Within r²SCAN+rVV10, La2Ba3Ge2S4 (R-3m) is found to have a width of the hyperbolic range of photon energy of 0.00 eV, a chroma C* of 11, a lightness L* of 55, a redness a* of 9, a yellowness b* of 6 and a least plasma energy over polarisations of 0.29 eV.
CsCuSiTe3 (C2221) was studied in r²SCAN+rVV10, where its energy of formation equals -0.5 eV/atom.
AuSbTe (P213) was studied in r²SCAN+rVV10, where its energy of formation equals 0.0 eV/atom.
Within HSE06+D3, the platinum tin sulfide PtSn2S6 (P-31m) is found to have an energy of formation of -0.5 eV/atom.
In4S3 (Pnnm) (temperature: 300) was studied in DFT-PBEsol, where its lattice thermal conductivity in its best direction at 300 K by the Boltzmann equation in PBEsol equals 1.12 W/(m K), its mean lattice thermal conductivity with one isotope of each element at 300 K by the Boltzmann equation in PBEsol equals 0.78 W/(m K), its share of the heat-carrying phonons' scattering that is by four-phonon collisions at 300 K by the Boltzmann equation in PBEsol equals 17.1 %, its free path beyond which half of the heat is carried at 300 K by the Boltzmann equation in PBEsol equals 21.4 nm, its lattice thermal conductivity along a at 300 K by the Boltzmann equation in PBEsol equals 0.57 W/(m K) and its lattice thermal conductivity along b at 300 K by the Boltzmann equation in PBEsol equals 0.62 W/(m K).
Within DFT-HSE06, the zinc beryllium selenide ZnBe3Se4 (R3m) is found to have an energy of formation of -0.9 eV/atom.
A (102) slab of lithium barium tungsten oxide Li2BaW2O8 (P21/c) was studied in DFT-r2SCAN, where its ionization energy equals 7.0 eV.
Mg4P6N12Te (R3m) was studied in DFT-r2SCAN, where its volume equals 13 Å³/atom.